DFT results

Formula & System & Method & Remark & Minimum energy thermochemically required for the reaction at 0 K [eV] \\
\hline
ion-pair dissociation of gaseous CaF into Ca⁺ and F⁻ by electron impact & - & B2GP-PLYP-D3(BJ)//ωB97X-D3(BJ) & not checked against measurements & 8.07 \\
dissociative attachment process e + TiHF → H⁻ + TiF in the gas phase & - & CCSD(T)//ωB97X-D3(BJ) & not checked against measurements & 2.17 \\
gas-phase dissociative electron attachment e⁻ + c-C5HF7 → C5HF6⁻ (SMILES F[C]1C(F)=CC(F)(F)C1(F)F) + F & parent molecule: 1,3,3,4,4,5,5-heptafluorocyclopentene & PBE0-D3(BJ)//ωB97X-D3(BJ) & not checked against measurements & 2.29 \\
the gas-phase dissociative electron attachment e⁻ + MoCl5(NCO) → MoCl5 + NCO⁻ & - & PBE0-D3(BJ)//ωB97X-D3(BJ) & not checked against measurements & -1.75 \\
the gas-phase dissociative electron attachment e⁻ + SiMe2(NEtMe) → SiMe(NEtMe) + CH3⁻ & - & ωB97M-V//ωB97X-D3(BJ) & not checked against measurements & 1.90 \\
gas-phase dissociative ionization e⁻ + AlMe2(O2CH) → AlMe(O2CH)⁺ + CH3 + 2 e⁻ & - & CCSD(T)//ωB97X-D3(BJ) & not checked against measurements & 10.02 \\
the gas-phase dissociative ionization e⁻ + GeMe2(SiH3) → GeMe(SiH3) + CH3⁺ + 2 e⁻ & - & PBE0-D3(BJ)//ωB97X-D3(BJ) & not checked against measurements & 12.30 \\
gas-phase ion-pair formation e⁻ + GeH(NMe2) → GeH⁺ + NMe2⁻ + e⁻ & - & B2GP-PLYP-D3(BJ)//ωB97X-D3(BJ) & not checked against measurements & 10.67 \\
gas-phase dissociative electron attachment e⁻ + SeH(OEt) → Se(OEt)⁻ + H & - & CCSD(T)//ωB97X-D3(BJ) & not checked against measurements & 1.11 \\
the gas-phase dissociative ionization e⁻ + SbO2F → SbO2 + F⁺ + 2 e⁻ & - & PBE0-D3(BJ)//ωB97X-D3(BJ) & not checked against measurements & 20.94 \\
the gas-phase dissociative ionization e⁻ + Ta(SiH3)Cl4 → Ta(SiH3)Cl3 + Cl⁺ + 2 e⁻ & - & B2GP-PLYP-D3(BJ)//ωB97X-D3(BJ) & not checked against measurements & 16.86 \\
gas-phase dissociative ionization e⁻ + AlMe(NMe2)2 → AlMe(NMe2)⁺ + NMe2 + 2 e⁻ & - & r²SCAN-D4//ωB97X-D3(BJ) & not checked against measurements & 9.98 \\
dissociative attachment process e + MoF$_2$Cl$_2$ → Cl⁻ + MoF$_2$Cl in the gas phase & - & B2GP-PLYP-D3(BJ)//ωB97X-D3(BJ) & not checked against measurements & -0.15 \\
gas-phase electron-impact dissociative ionization MoO$_2$I$_2$ + e⁻ → I⁺ + MoO$_2$I + 2e⁻ & - & r²SCAN-D4//ωB97X-D3(BJ) & not checked against measurements; includes a large, rough spin-orbit shift & 13.42 \\
the gas-phase ion-pair formation e⁻ + GeH3Cl → GeH3⁺ + Cl⁻ + e⁻ & - & r²SCAN-D4//ωB97X-D3(BJ) & not checked against measurements & 8.63 \\
gas-phase electron-impact dissociative ionization ZnHBr + e⁻ → H⁺ + ZnBr + 2e⁻ & - & PBE0-D3(BJ)//ωB97X-D3(BJ) & not checked against measurements & 16.82 \\